DFT results

formula; symmetry; system; theory; remark; result
NiAs-type AuSn; -; (0001) plane strained biaxially by -2%; r2SCAN; -; "density of states within about 0.2 eV of the Fermi energy 0.325 states/eV per atom; mean magnitude of the group velocity on the Fermi surface 11.81 10⁵ m/s; average of the two in-plane principal stresses (tension taken as positive) -3.223 GPa"
tetragonal Ba₂FeO₆Ta; P4/mmm, #123; (001) plane strained biaxially by -0.8%; BLYP; not the ground state; "density of states within about 0.2 eV of the Fermi energy 0.220 states/eV per atom; near-EF spin polarization -62.76 %; max. atomic spin moment ms 3.558 Bohr magnetons; energy relative to the unstrained structure 1.402 meV/atom; average of the two in-plane principal stresses (tension taken as positive) -2.069 GPa"
Ca5Pt4; C2/m; +2.25% biaxial strain in the (001) plane; r2SCAN-L; doubtful: the k-mesh, or the interpolation on it, may be too coarse; density of states within about 0.2 eV of the Fermi energy 0.283 states/eV per atom
CaAu2Sn7; I4/mmm; +1.5% uniaxial strain along [001]; r2SCAN; -; "density of states within about 0.2 eV of the Fermi energy 0.399 states/eV per atom; σ (uniaxial, tension positive) 0.648 GPa"
Ti4O5; I4/m; -; PBEsol; -; density of states within about 0.2 eV of the Fermi energy 0.435 states/eV per atom
Pd5CuCd4; P4/mmm; +1.5% uniaxial strain along [110]; r2SCAN; -; "density of states within about 0.2 eV of the Fermi energy 0.274 states/eV per atom; energy relative to the unstrained structure 1.091 meV/atom; σ (uniaxial, tension positive) 1.717 GPa"
trigonal As₂BIn; P3m1, #156; in the InBP₂ lattice; HSE06; -; density of states within about 0.2 eV of the Fermi energy 0.113 states/eV per atom
TiWNiAl5; P2; -; MS-PBEl; -; density of states within about 0.2 eV of the Fermi energy 0.568 states/eV per atom
Mn6Ga2Al; C2/m; -; r2SCAN; -; "density of states within about 0.2 eV of the Fermi energy 0.509 states/eV per atom; near-EF spin polarization -39.09 %; max. atomic spin moment ms 3.714 Bohr magnetons"
WC-type NW; -; +1.5% [0001] uniaxial strain; PBEsol; -; "density of states within about 0.2 eV of the Fermi energy 0.513 states/eV per atom; mean magnitude of the group velocity on the Fermi surface 7.201 10⁵ m/s; energy relative to the unstrained structure 3.389 meV/atom; σ (uniaxial, tension positive) 7.470 GPa"
monoclinic AgGe₂SnTe₄; P2/m, #10; [010] axis strained by +1.5%, remaining dimensions unchanged; PBEsol; -; "density of states within about 0.2 eV of the Fermi energy 0.443 states/eV per atom; energy relative to the unstrained structure 1.692 meV/atom; σ (uniaxial, tension positive) 1.334 GPa"
FeCoPt2Ni2; P-6m2; at 6 GPa; MS-PBEl; -; "density of states within about 0.2 eV of the Fermi energy 0.705 states/eV per atom; near-EF spin polarization -59.31 %; max. atomic spin moment ms 3.071 Bohr magnetons"
BaAs; P63/mmc; -; LDA; -; "density of states within about 0.2 eV of the Fermi energy 0.764 states/eV per atom; mean magnitude of the group velocity on the Fermi surface 3.051 10⁵ m/s"
Zr2Mn3In; R-3m; at 5 GPa; SCAN; -; density of states within about 0.2 eV of the Fermi energy 0.848 states/eV per atom
monoclinic Mo₅Ru; C2/m, #12; -; PBEsol; -; density of states within about 0.2 eV of the Fermi energy 0.803 states/eV per atom
trigonal TaV₅; P3̄m1, #164; -; r2SCAN; -; density of states within about 0.2 eV of the Fermi energy 1.563 states/eV per atom